First-principles data

copper phosphide (CuP<sub>15</sub>) (space group P2<sub>1</sub>, no. 4) was studied in the study of doping limits (r2SCAN, against HSE06's band edges), where its p-type doping limit above the VBM equals 0.86 eV, its n-type doping limit below the conduction band minimum equals 0.68 eV and its lower of the two doping limits, each measured into the gap from its band edge equals 0.68 eV.

Ga<sub>3</sub>GeSe<sub>3</sub> (space group R3m, no. 160) was studied in r2SCAN+rVV10, where its formation energy equals -0.42 eV atom⁻¹.

Within DFT-r2SCAN, WNi<sub>6</sub>In intermetallic (space group P-3m1, no. 164) is found to have a formation energy of -0.03 eV atom⁻¹.

Within G0W0 from r2SCAN (with r2SCAN's spin-orbit coupling added), AsBe<sub>2</sub>Ge<sub>2</sub>P<sub>3</sub> (space group Pc, no. 7) is found to have a computed minimum direct band gap (G0W0+SOC) of 1.95 eV and a computed E<sub>g</sub>,dir − E<sub>g</sub> (G0W0+SOC) of 0.32 eV.

Within DFT-r2SCAN, NbO-type tungsten mononitride is found to have a lowest Drude plasma frequency in any crystal direction of 5.46 eV, a highest Drude plasma frequency along any direction of 5.46 eV, an unscreened plasma frequency along a of 5.46 eV, an ω<sub>p</sub>,b of 5.46 eV, a c-axis plasma frequency of 5.46 eV and a Fermi velocity (RMS average) of 7.15 10⁵ m/s.

cadmium tantalum nitride (Cd<sub>2</sub>TaN<sub>3</sub>) (space group Cmc2<sub>1</sub>, no. 36) was studied in DFT-r2SCAN, where its formation energy equals -0.44 eV atom⁻¹.

LiNaRuSiSr (space group P4/nmm, no. 129) was studied in DFT-r2SCAN, where its formation energy equals -0.34 eV atom⁻¹.

Within DFT-r2SCAN, a (10-11)-oriented surface of zirconium vanadium carbide (ZrVC<sub>2</sub>) (space group P6<sub>3</sub>/mmc, no. 194) is found to have an E<sub>vac</sub> − E<sub>F</sub> of 2.67 eV.